TiVC2 (titanium vanadium carbide) (No. 123), neutral Vac_Ti, supercell size: 32 atoms by DFT (r2SCAN) => near-Fermi-level density of states (DOS, window half-width ≈ 0.4 eV) 0.363 states/eV per atom
Li2ZnSi3 (Cm) by DFT (PBE) => near-Fermi-level density of states (DOS, window half-width ≈ 0.4 eV) 0.168 states/eV per atom
CuAl (P-6m2), In substituting for Cu, 1 in 18 by DFT (r2SCAN) => near-Fermi-level density of states (DOS, window half-width ≈ 0.4 eV) 0.300 states/eV per atom
Li2PtOsO6 (R-3), V substituting for Os, 1 in 4 by DFT (PBE) => near-Fermi-level density of states (DOS, window half-width ≈ 0.4 eV) 0.334 states/eV per atom